First-principles data

arsenic dioxide(001) slab (Pnma), top layer 2 O (out of AsO2), then As, As (out of AsO2), 2 O, 2 O, AsO2, As, As and AsO2, from the bulk band edges; HSE; VBM depth below vacuum 8.41 eV
pyrite-type zinc diselenide(100) slab (Pa-3), top layer Se, then Zn, from the bulk band edges; r²SCAN; VBM depth below vacuum 5.05 eV
ordered Mg0.5Zn0.5S(10-12) slab (P3m1), top layer a half-occupied layer of Mg, then S, from the bulk band edges; HSE; VBM depth below vacuum 7.30 eV
gadolinium oxyorthosilicate(001) slab (C2/c), top layer Gd, then O, from the bulk band edges; r²SCAN; VBM depth below vacuum 5.62 eV
Ga3Ir(001) slab (P42/mnm), top layer a half-occupied layer of Ga, then IrGa, from the bulk band edges; r²SCAN; VBM depth below vacuum 4.08 eV
Gd2ZnS2O14Te2(001) slab (P-1), top layer Gd, then O, from the bulk band edges; r²SCAN; VBM depth below vacuum 7.49 eV
Ga2CaAs2(01-12) slab (R-3m), top layer a half-occupied layer of Ca, then Ga, from the bulk band edges; HSE; VBM depth below vacuum 2.43 eV
ammonium heptafluoroprotactinate(100) slab (P21/c), top layer a half-occupied layer of H2F2, then H, from the bulk band edges; HSE; VBM depth below vacuum 9.50 eV
delafossite CuLaO2(11-20) slab, top layer CuLaO2, then CuLaO2, from the bulk band edges; HSE; VBM depth below vacuum 4.73 eV
V2Ti2GaSe8(001) slab (Imm2), top layer 2 Se, then 2 Se and 2 V, from the bulk band edges; HSE; VBM depth below vacuum 6.19 eV
Y2BaSi2O7F2(001) slab (P-1), top layer Y, then F, from the bulk band edges; HSE; VBM depth below vacuum 7.00 eV
ordered Ge0.125Si0.875(111) slab (P-43m), top layer 4 Si, then GeSi3, from the bulk band edges; HSE; VBM depth below vacuum 5.21 eV